initially bare Cu(111), then modified (added Cl: 18.2 per nm²), recoil ejection of CuCl from the surface, kick along the outward normal to the group CuCl as a whole with ligands that it shared with its neighbours, which has 1 Cu-Cu, 3 Cu-Cl and 2 Cl-Cu bonds to the surface and whose Cu lies 1.75 Å below the highest atom, 0.66 nm² cell at 0 K / DFT (r2SCAN) / length of its Cu-Cu bond to the surface (before the kick) 3.06 Å / mean Cu-Cl bond length between it and the substrate before the kick 2.34 Å / mean Cl-Cu bond length between it and the substrate before the kick 2.36 Å / Cu-Cl bond length within the group before the kick 2.28 Å / Σq_Bader of the group before the kick 0.23 e / Bader effective charge of the struck copper atom before momentum transfer 0.79 e